crystal & space group & case & functional & result \\
\hline
Zr$_{3}$Al & Pm$\bar{3}$m, no. 221 & O interstitial & DFT-r2SCAN & O binding energy (one added atom) 4.96 eV; volume change on inserting one O atom 5.9 Å3; change in total magnetization of the cell upon insertion of one O atom 0.00 Bohr magnetons \\
UIr & Cmcm & - & r2SCAN, from the Fermi surface & ⟨ħω_p⟩ 3.15 eV \\
HfVGe & I4/mmm & (112) surface & DFT-PBEsol & vacuum work function 4.36 eV \\
(001) MgHf surface & P4/nmm, no. 129 & - & RPBE & RPBE molecular adsorption energy of H$_{2}$O -0.38 eV \\
(221) ScZr$_{2}$Sn surface & Cmcm, no. 63 & - & DFT-r2SCAN & surface energy σ 1.48 J m-2 \\
Cu$_{3}$GeTe$_{4}$ & I$\bar{4}$2m, no. 121 & - & r2SCAN+rVV10 & total magnetic moment per atom 0.00 Bohr magnetons per atom \\
α-SrSiO3 & C2/c & ion: He, by: interstitial, directions: 1 & a learned potential (on structures that it relaxed and DFT didn't) & ML-potential diffusion barrier for interstitial helium along the most favourable path 1.15 eV \\
Ti$_{2}$Nb$_{3}$Mo$_{4}$ & P$\bar{3}$m1, no. 164 & - & DFT-r2SCAN & bulk modulus 193 GPa \\
NbMoSi$_{4}$ & P2, no. 3 & - & DFT-r2SCAN & E$_{f}$ -0.47 eV atom⁻¹ \\
Rb2Ti4O9 & C2/m & - & DFT-r2SCAN & depth of the electron polaron state below the conduction band minimum 1.25 eV; electron self-trapping energy 0.45 eV; energy level below the CBM of an electron self-trapped on Ti 1.25 eV \\
BiAlS3 & Ama2 & neutral S vacancy, S-rich & HSE06+D3 & formation energy 2.76 eV \\
CrVMoO7 & P-1 & neutral V vacancy & r2SCAN+U & total magnetic moment difference (cell with one vacancy minus perfect cell) 1 Bohr magnetons \\